Calculated properties

amorphous InGaZnO_x (In/Ga/Zn molar ratio 1/4/1), O atom (bonded to 1 In and 2 Ga at 1.81 to 2.04 Å), defect-free, melt-quenched sample 5 by LAK on r2SCAN geometries (remark: such values missed their lab check; a learned potential made the glass) => ¹⁷O quadrupole coupling constant (C_Q) 4.05 MHz
H at an interstitial site in amorphous Sn-Zn oxide (Sn:Zn = 1:2 at. ratio), number of atoms: 154, sample index: 5 by DD-PBE0 + transition-state theory with r2SCAN prefactors (remark: a learned potential made the glass; the activation energy is too high, to judge by measurements on In-Ga-Zn oxides) => log10 of the effective defect diffusivity in cm²/s at 100 °C, Fermi level at the conduction band minimum, including trapping at charge -1 -23.7, log10 of the effective defect diffusivity in cm²/s at 200 °C, Fermi level at the conduction band minimum, including trapping at charge -1 -18.9, log10 of the effective defect diffusivity in cm²/s at 300 °C, Fermi level at the conduction band minimum, including trapping at charge -1 -15.8, log10 of the effective defect diffusivity in cm²/s at 400 °C, Fermi level at the conduction band minimum, including trapping at charge -1 -13.5
alpha-Al<sub>2</sub>O<sub>3</sub>, scandium at the aluminum position (ScAl), charge-state-specific ground-state geometry by HSE06 (remark: the supercell may bias an open shell's anisotropy; not checked against measurements) => E<sub>f</sub>(strained) − E<sub>f</sub>(unstrained) for q = +1 at E<sub>F</sub> = E<sub>VBM</sub>, hydrostatic ΔV/V<sub>0</sub> = -1.5% 230 meV, E<sub>f</sub>(strained) − E<sub>f</sub>(unstrained) for q = +1 at E<sub>F</sub> = E<sub>VBM</sub>, hydrostatic ΔV/V<sub>0</sub> = +1.5% -225 meV, change in defect formation energy at -2% biaxial strain in the (001) plane for charge state +1, with the Fermi level at the VBM 577 meV, change in defect formation energy at +2% biaxial strain in the (001) plane for charge state +1, with the Fermi level at the VBM -383 meV, formation enthalpy change of the defect in charge state +1 with uniaxial loading along [100] to -1% strain, preferred orientation, Fermi energy at the valence-band edge 93 meV, formation enthalpy change of the defect in charge state +1 with uniaxial loading along [100] to +1% strain, preferred orientation, Fermi energy at the valence-band edge -70 meV
clean Si(001)-2×1, with its top layer of As, neutral Al atom on Si's site, 2.36 nm² cell by r2SCAN+rVV10 => mean Al–host bond distance with Al in the 2nd atomic layer 2.48 Å, mean Al–host bond distance at a third-layer site between the dimer rows 2.46 Å, mean nearest-neighbour Al–host distance in the fourth atomic layer, between dimer rows 2.45 Å, d̄(Al–host), fourth layer, under-row site 2.40 Å, mean distance from aluminum in the sixth atomic layer to its bonded host neighbours 2.42 Å, ⟨d(Al–host)⟩, layer 9 2.42 Å
α-cristobalite SiO<sub>2</sub>(101) surface with 4.9 single silanol groups per nm², band of the C-H stretch of CH bonded to two C and Ru (5 modes per cell) at the reacting site after the step O-H* + RuCpEt(CO)2 → O-Ru(C5H5)(CO)2* + C2H6, simulation cell of 1.6 nm² by PBEsol (remark: not checked against measurements; the product may have lower forms) => infrared intensity I<sub>⊥</sub> (per cell, field perpendicular to the surface plane) 10 km/mol
the reaction Ru(acac)2(CO)2* → Ru(acac)(CO)2* + acac* on Ru(10-15) precovered with 5.9 NH per nm², 1.69 nm² cell, acac: acetylacetonate by rev-vdW-DF2 (remark: this method missed its lab check on clean surfaces' barriers; the layer rearranges into a higher form than its reference, and a lower one may exist; the search may have missed a lower arrangement of the layer; DFT didn't follow the whole path) => barrier height from the adsorbed reactant to the transition state 1.69 eV, apparent activation energy relative to the gas-phase reactant -0.54 eV
SiICH<sub>3</sub>(a) → CH<sub>3</sub>(a) + SiI(a) at the Si-terminated Mo<sub>5</sub>Si<sub>3</sub>(110) surface by rev-vdW-DF2 (remark: this method missed its lab check) => barrier height from the adsorbed reactant to the transition state 1.55 eV
HfZrO<sub>4</sub> (Pc, no. 7), silicon–nitrogen defect pair (SiHf–NO), polar orthorhombic phase, Hf and Zr in alternate (001) planes, charge +2, spin 1/2, on the O site with 2 Hf and 2 Zr at a mean 2.19 Å, about C1 symmetry, nucleus: Si with 3 O at 1.64 to 1.66 Å and 1 N at 1.81 Å, part of the defect, 1.81 Å from the atom with the most spin by HSE06 => integrated spin magnetization in the atom's Voronoi volume -0.001 electrons, s-projected spin magnetization within the atom's PAW sphere -0.003 electrons, PAW-sphere p spin population of the atom -0.005 electrons, N<sub>d</sub>↑ − N<sub>d</sub>↓ in the atom's PAW sphere 0.003 electrons
H transfer to the surface (Si<sub>3</sub>H<sub>8</sub>* → SiH<sub>3</sub>SiH<sub>2</sub>SiH<sub>2</sub>* + H*) on the Si-terminated TaSi<sub>2</sub>(10-12) slab with a preadsorbed F layer of 15.7 atoms nm⁻², A = 1.53 nm² by harmonic transition-state theory on rev-vdW-DF2 (remark: this method missed its lab check on clean surfaces' barriers; the layer has a lower arrangement that the search missed; the surface itself rearranges; counts from the reactant's rearranged layer; the search may have missed a lower arrangement of the layer; may include a further rebuilding of the surface) => log10 of the reactive sticking coefficient at 300 °C, neglecting site blocking by the layer -8.6
H loss from adsorbed HCOOH to give COOH* and H* on Ir(111) after preadsorption of 1.9 C5H5 per nm², A = 1.61 nm² by rev-vdW-DF2 (remark: the layer has a lower arrangement that the search missed) => r(C···H) of the scissile bond in the transition structure 1.27 Å, modulus of the imaginary harmonic frequency of the transition structure on a rigid slab 199 1/cm, Bader charge on the adsorbate in the transition state (net) -0.10 e, ΔE<sub>ZPE</sub>‡ for the forward reaction -0.08 eV
zircon-type HfSiO<sub>4</sub>, potassium at the silicon position (KSi) by HSE06 => r<sub>min</sub>(K–O), charge state q = +3 2.33 Å, potassium displacement from the lattice site in the +3 charge state 1.28 Å, r<sub>min</sub>(K–O), charge state q = +2 2.26 Å, potassium displacement from the lattice site in the +2 charge state 1.45 Å, r<sub>min</sub>(K–O), charge state q = +1 2.25 Å, potassium displacement from the lattice site in the +1 charge state 1.45 Å
wurtzite GaN, indium–beryllium defect pair (InGa–BeGa), charge 0, spin 1/2, about C1 symmetry, nucleus: Ga with 4 N at 1.93 to 1.96 Å, 1.94 Å from the atom with the most spin by DD-PBE0 on HSE06 geometries => ⁶⁹Ga quadrupolar coupling constant C<sub>Q</sub> 14.3 MHz, integrated spin magnetization in the atom's Voronoi volume -0.004 electrons
amorphous indium gallium oxide with an atomic In:Ga ratio of 1:5, O atom (bonded to 2 In and 1 Ga at 1.90 to 2.21 Å), defect-free, melt-quenched sample 5 by LAK on r2SCAN geometries (remark: such values missed their lab check; a learned potential made the glass; the sign means little, as η is near 1) => ¹⁷O quadrupole coupling constant (C_Q) 4.98 MHz
amorphous gallium zinc oxide with an atomic Ga:Zn ratio of 2:1, Ga atom (bonded to 4 O; 3.55 Å from the defect) at an O vacancy (charge 0; the missing O was bonded to 2 Ga and 1 Zn; nearest metals Ga at 1.5 Å, Ga at 1.6 Å, Zn at 3.3 Å, Ga at 3.3 Å and Ga at 3.5 Å) by r²SCAN (remark: such values missed their lab check; a learned potential made the glass) => ⁷¹Ga quadrupolar coupling constant C_Q -10.0 MHz, EFG tensor asymmetry 0.76
gaseous Mo(CO)5(SMe2), name: pentacarbonyl(dimethyl sulfide)molybdenum by binary-encounter-Bethe (BEB) theory on Hartree-Fock orbitals with an ωB97M-V threshold (remark: not checked against measurements) => total electron-impact ionization cross section at 50 eV 24.2 Å², total electron-impact ionization cross section at 70 eV 26.5 Å², total electron-impact ionization cross section at 100 eV 26.6 Å², total electron-impact ionization cross section at 200 eV 22.0 Å², total electron-impact ionization cross section at 500 eV 13.4 Å², total electron-impact ionization cross section at 1000 eV 8.23 Å²
ferroelectric t-BaTiO<sub>3</sub>(001) (P4mm) between (001)-oriented rhodium plates with no voltage across them, BaO-terminated film of 17 cation planes between fcc Rh electrodes strained to fit it, abrupt single-domain by self-consistent HSE06 on r2SCAN+rVV10 geometries (remark: the same calculation in HSE06 missed its lab check; a hybrid is unreliable in the metal) => electron injection barrier at the electrode from which the polarization points away 0.91 eV, Schottky barrier for electrons Φ<sub>Bn</sub> (P toward the contact) 1.30 eV, hole barrier Φ<sub>h</sub> at the interface with negative bound polarization charge 2.43 eV, hole barrier Φ<sub>h</sub> at the interface with positive bound polarization charge 2.04 eV
Ga<sub>3</sub>AlP<sub>4</sub> (P-43m, no. 215), platinum at the gallium position (PtGa), chemically ordered alloy by r²SCAN (remark: this charge state isn't settled) => r<sub>min</sub>(Pt–P), charge state q = +1 2.31 Å, platinum displacement from the lattice site in the +1 charge state 0.20 Å, r<sub>min</sub>(Pt–P), charge state q = 0 2.35 Å, platinum displacement from the lattice site in the 0 charge state 0.00 Å, r<sub>min</sub>(Pt–P), charge state q = -1 2.33 Å, platinum displacement from the lattice site in the -1 charge state 0.17 Å
SiHCl<sub>2</sub> on Si-terminated CoSi<sub>2</sub>(111) with 1.3 iPr-amd nm⁻² preadsorbed, 1.49 nm² cell, iPr-amd: N,N'-diisopropylacetamidinate by rev-vdW-DF2 (remark: this method missed its lab check on clean surfaces) => formation energy w.r.t. HCl(g) + SiH<sub>4</sub>(g) + H<sub>2</sub>(g) -2.73 eV
amorphous indium gallium oxide with an atomic In:Ga ratio of 1:2, Ga atom (neighbours O at 1.81, 1.88 and 2.11 Å; H at 1.63 Å; nearest metal Ga at 2.63 Å; 1.62 Å from the defect) at an O vacancy holding one H (charge 0; as H on metal; the missing O was bonded to 3 Ga; nearest metals Ga at 1.6 Å, Ga at 1.9 Å, Ga at 2.3 Å, In at 3.3 Å and In at 3.7 Å) by HSE06 on r2SCAN geometries (remark: not checked against measurements; a learned potential made the glass; it may ionize in a larger cell; this method's Ga and In couplings were 30 to 70% too small in two measured radicals; the isotropic part lacks core polarization; this form is never the stable one in HSE06) => Fermi contact term of the ⁶⁹Ga nucleus 266 MHz, smallest-magnitude principal value of the ⁶⁹Ga hyperfine tensor 229 MHz, principal ⁶⁹Ga hyperfine coupling constant of intermediate magnitude 233 MHz, principal ⁶⁹Ga HFCC (largest in magnitude) 336 MHz
shorted metal-insulator-metal capacitor with CoAl(110) electrodes and a wurtzite Ga<sub>0.67</sub>Sc<sub>0.33</sub>N(0001) dielectric, 8 cation planes thick, ordered alloy with zigzag chains of the rarer cation, CsCl-type CoAl strained to fit the film, abrupt single-domain model, at the interface that the polarization points toward by r2SCAN+rVV10 (remark: not checked against measurements; the electrode is strained by up to 6.6%) => areal density of Ga(film)–Co(electrode) contacts 7.0 per nm², shortest distance from a film gallium atom to an electrode cobalt atom 2.45 Å, average Ga(film)–Co(electrode) bond length 2.64 Å, areal density of Sc(film)–Co(electrode) contacts 3.5 per nm², shortest distance from a film scandium atom to an electrode cobalt atom 2.61 Å, average Sc(film)–Co(electrode) bond length 2.82 Å
amorphous In-Ga-Zn oxide (In:Ga:Zn = 5:1:6), In atom (with a share of the trapped electrons; neighbours O at 2.13, 2.13 and 2.22 Å; nearest metal Ga at 2.95 Å; 1.57 Å from the defect) at an O vacancy (charge 0; the missing O was bonded to 2 In and 1 Ga; nearest metals In at 1.6 Å, Ga at 1.7 Å, In at 2.4 Å, Zn at 3.3 Å and In at 3.6 Å) by r²SCAN (remark: a learned potential made the glass; it may ionize in a larger cell) => s-electron gain inside the atomic sphere vs. the same atom with no defect 0.16
zinc blende BeO doped with 41.7% Mg on the cation sites, unstressed, disorder represented by a single Be<sub>28</sub>Mg<sub>20</sub>O<sub>48</sub> quasirandom cell by r2SCAN+rVV10 => effective coordination number of Be 3.9, mean bond length around Be 1.680 Å, effective coordination number of Mg 4.0, mean bond length around Mg 1.929 Å, effective coordination number of O 3.4, mean bond length around O 1.736 Å
gas-phase dissociative ionization e⁻ + SnCl3(NHMe) → SnCl3 + NHMe⁺ (rearranged) + 2 e⁻ by CCSD(T)//ωB97X-D3(BJ) (remark: not checked against measurements) => thermochemical threshold at 0 K 8.81 eV
polar o-HfO<sub>2</sub> co-doped on the cation sublattice with Al (6.25%) and Mo (3.12%), unstressed, disorder represented by a single Hf<sub>29</sub>Al<sub>2</sub>MoO<sub>64</sub> quasirandom cell by r²SCAN => mean strain-clamped static permittivity, electronic plus ionic 25.4, static k value along the long a-axis at fixed strain 19.6, ε<sub>22</sub>(0), electronic plus ionic, at fixed strain 28.4, static dielectric constant parallel to the polarization axis c at constant strain 28.3
solution-phase reaction HCl + Al(OH)₂(OAlCl₂(H₂O))(H₂O) → AlCl₃(H₂O) + Al(OH)₃(H₂O) (H2O solvent), undissociated molecules at 1 mol/L in pure water, no explicit solvent by r2SCAN-D4/SMD//B3LYP-D4 (remark: checked against only a few measurements) => change in Gibbs energy on reaction at 25 °C 17.6 kJ mol⁻¹
Ge(110) surface with each topmost Ge atom bonded to one H atom, etch step (*Ge)(*GeH)2GeI + HI(g) → (*GeH)2GeI2 + *GeH (HI breaking the Ge-Ge back bond), in-plane cell area of 1.36 nm² by HSE06-D3(BJ)//r2SCAN+rVV10 (remark: its k-points omit Γ, so the gap may be too wide; other bonds change too) => theoretical thin-slab band gap including surface states with the products adsorbed 2.21 eV
monoclinic ZrO2 (P21/c), interstitial O, net spin 0 μB at charge +2 and 1 μB at charge +1 by DD-r2SCAN (remark: a lower electronic state was found; one charge is never the lowest (negative U); the host also self-traps holes; such values missed their lab check) => Franck-Condon photoionization energy for hole release from charge +2 5.24 eV
amorphous InGaZnO_x (In/Ga/Zn molar ratio 1/1/2), O atom (bonded to 1 In and 3 Zn; 3.11 Å from the defect) at interstitial H (charge -1; as H on metal; nearest metals Zn at 1.6 Å, Zn at 1.9 Å, Ga at 2.5 Å, Zn at 2.6 Å and Ga at 3.0 Å) by HSE06 on r2SCAN geometries (remark: such values missed their lab check; a learned potential made the glass; usually not the lowest form at this charge) => ¹⁷O quadrupole coupling constant (C_Q) 3.40 MHz
COOH adsorbate on the Rh(111) slab with a pre-existing adlayer of 1.9 Cp rings/nm², A = 1.57 nm² by rev-vdW-DF2 => net Bader charge of the adsorbate -0.34 e, ΔΦ<sub>ads</sub> 0.22 eV, upper end of the adsorbate's harmonic vibrational spectrum 3502 1/cm
o-HfO<sub>2</sub> (Pca2<sub>1</sub>, no. 29), yttrium–fluorine defect pair (YHf–FO), charge -1, spin 1/2, on the O site with 3 Hf at a mean 2.10 Å, about C1 symmetry, nucleus: F with 2 Hf at 2.16 to 2.20 Å and 1 Y at 2.36 Å, part of the defect, 2.16 Å from the atom with the most spin by PBEsol on HSE06 geometries (remark: this charge is never the stable one; the electron may be partly the host's own) => integrated spin magnetization in the atom's Voronoi volume 0.007 electrons
hexagonal La2O3 (P-3m1), Ge on La's site, charge 0, spin 1/2, about C3v symmetry, nucleus: Ge with 4 O at 1.89 to 1.93 Å, part of the defect and with the most spin by PBEsol on HSE06 geometries (remark: this charge is never the stable one) => germanium-73 quadrupole coupling constant (QCC) 15.0 MHz, integrated spin magnetization in the atom's Voronoi volume 0.390 electrons
silicon (100) surface (2×1) whose dimers each carry one hydrogen atom and one OH group, with all the groups on the same side of the row, C atom (in a molecule with no bond to the surface; bonded to N and 2 C; C-N 1.36 Å, C-C 1.39 to 1.41 Å) of intact adsorbed benzotriazole, adsorbate coverage of 0.85 per nm² by PBEsol ΔSCF on r2SCAN+rVV10 geometries (remark: its lab check passed, but had no case like this; the surface is metastable, as it has a lower form) => binding energy E<sub>b</sub> of the carbon 1s level with respect to the vacuum level of the surface without adsorbates (calibrated to one measured line) 291.27 eV